DFT results

formula & space group & theory & remark & mixing energy relative to AsSeCl and AsTeCl in the C2/m structure [meV/atom] \\
\hline
As$_{2}$TeSeCl$_{2}$ & P$\bar{1}$, #2 & r²SCAN+D3(BJ) & doubtful: the cell and its end members may not have kept one structure & 4.494 \\
As$_{4}$TeSe$_{3}$Cl$_{4}$ & P1, #1 & rVV10 & doubtful: the cell and its end members may not have kept one structure & 4.932 \\